Simulation summary

- GeO<sub>2</sub> in non-crystalline form, reaction Ge-O + HBr → Ge-Br + H-O of one molecule with one Ge-O bond, at one 1.75 Å bond picked as typical, with the attacked Ge bonded to 4 O, and the leaving O to 2 Ge at an angle of 135° to the bond, at the transition state: r2SCAN+rVV10 (remark: a learned potential made the glass; other bonds change too; the highest of 2 saddles; the attacked bond doesn't fully break) distance between the attacked Ge and the leaving O 2.04 Å, Ge(attacked)–Br(molecule) distance 2.55 Å, separation of the migrating hydrogen from the molecule-derived bromine 2.77 Å, O···H distance (leaving atom to transferred atom) 0.98 Å